DFT results

trigonal ScZrCoAl3 [P-3m1] / DFT-r2SCAN / max. atomic moment: 1.32 μ_B / net magnetization: 0.09 T / absolute spin polarisation at the Fermi level: 54 % / energy gain of the FM state over the most stable alternative spin configuration: 4 meV per magnetic atom
rhombohedral Ca6Ga2As2Se5 [R-3m] / r2SCAN+rVV10 / calculated direct band gap: 0.83 eV
hexagonal Sr2Mg2CuAs3 [P63/mmc] / r2SCAN+rVV10 / modulus of elasticity in shear: 43 GPa / Young's modulus of elasticity: 103 GPa
tetragonal Zr5AgIn2 [I4/mcm] / DFT-r2SCAN / formation energy: -0.24 eV/atom
Cs2Li4Se2S [I4/mmm] / DFT-HSE06 / calculated Eg: 3.43 eV
cubic MgTe [Fm-3m] / DD-r2SCANH with spin-orbit coupling / excess of the smallest direct bandgap over the fundamental bandgap at the DD-r2SCANH level: 2.03 eV
TiW3C4 [R-3m] / DFT-r2SCAN / V/N: 10.3 A^3/atom
tetragonal Hf3Ni4Sb4 [I-42m] / DFT-r2SCAN / bulk modulus B: 122 GPa